With DFT-LDA, we obtain for a neutral Al antisite on the In site (Al_In) in In2GaAlN4 (space group P-42m) (32-atom cell, from the pure elements) (remark: doubtful: it includes the strain energy of another functional's geometry) a ΔEf of -2.68 eV.

With rev-vdW-DF2, we obtain for the (11-20) surface of SrMgPd4Sn2 (space group R-3m) (4.5 Å film) (remark: doubtful) a N(E) within ~0.2 eV of EF of 0.525 states/eV per atom.

With r2SCAN meta-GGA, we obtain for a substitutional Hf impurity at the Ti site (Hf_Ti) in TiMnGa4 (space group P4/mmm) (1 in 4) a ΔE_sub of 0.65 eV.

Calculations on the (001) facet of GeO2 (germanium dioxide) (space group C2/m) (15.1 Å film) with GGA-PBEsol yield a valence band maximum below the vacuum level of 8.28 eV.

Calculations on the (11-20) Cd4ZnSeTe4 surface (space group R3m) (6.7 Å film) with r2SCAN meta-GGA yield an electron affinity (EA) of 3.69 eV.

With DFT-LDA, we obtain for a substitutional S impurity at the As site (S_As) (site 4 of 7) in Ga4Al3As7 (space group Imm2) (1 in 14) (remark: doubtful: it includes the strain energy of another functional's geometry) a ΔE_sub of 0.19 eV.

Calculations on the (100) LaCoSb2 surface (space group P4/nmm) (8.7 Å film) with HSE06 hybrid DFT yield a calculated VBM–CBM gap of 0.00 eV.

With PET-OMat-S (machine-learned potential), we obtain for Sc2SiSe (space group R-3m) a V/N of 20.7 Å3/atom.

Calculations on MgLa6Sn (space group P4/mmm) with GGA-PBEsol yield a N(E) within ~0.4 eV of EF of 1.274 states/eV per atom.

With HSE12, we obtain for the (101) facet of RbCaCl3 (rubidium calcium chloride) (space group P4/mbm) (6.5 Å film) a calculated minimum vertical band gap of 5.982 eV.

Calculations on Sb substituting for S (next to 1 Cr, 2 Ga and 1 Mg) in MgCrGaS4 (space group Imma) (1 in 16) with PBEsol+DMFT yield a long-time d-shell moment in the paramagnet (maximum over sites) of 3.268 μ_B and a largest unscreened (instantaneous) d-shell local moment of 3.472 μ_B.

Calculations on a neutral Sb-on-Pd antisite (site 2 of 2) in Pd6InSb (space group P-6m2) (24-atom cell) with GGA-PBEsol yield a N(E) within ~0.4 eV of EF of 0.464 states/eV per atom.